HSE06 gives the (11-20) face of calcium titanium antimonide (CaTiSb2) [R3m] (4.0 Å thick layer) a calculated smallest direct gap of 1.154 eV.